{"compound": "InGaZnO4 in the amorphous phase", "system": "O atom (bonded to 1 In, 1 Ga and 2 Zn; 2.72 Å from the defect) at interstitial H (charge -1; as H on metal; nearest metals Zn at 1.8 Å, In at 2.0 Å, Ga at 2.8 Å, Ga at 3.1 Å and In at 3.2 Å)", "method": "r2SCAN", "remark": "such values missed their lab check; a learned potential made the glass; usually not the lowest form at this charge; the sign means little, as η is near 1", "quadrupole coupling C_Q of ¹⁷O [MHz]": -2.44, "field-gradient asymmetry η": 0.93}